Calculated properties

Compound & Case & Method & Remark & Barrier to the wall stepping through the defect in the more favorable direction [eV] & Overall activation energy for the domain wall to cross the defect, easier direction [eV] & Overall DW propagation barrier across the defect site (harder direction) [eV] \\
\hline
N-for-O substitution at the (010)-plane 180° ferroelectric domain wall in o-phase (Pca2_1) Hf$_{0.5}$Zr$_{0.5}$O$_2$ & with the tetragonal pattern kept and the polar layers in register, cations ordered in planes that alternate along c, at -2% biaxial strain across the polar axis, charge -1, defect at (0.25, 0.75, 0.25) of the non-polar parent's cell, 3-fold O site, one defect per 53 Å² of wall, wall moving with oxygen staying in its cation tetrahedron & PBEsol on r²SCAN+rVV10 geometries & not checked against measurements; uncorrected for its images' field, which can attract the wall & 0.004 & 0.600 & 0.617 \\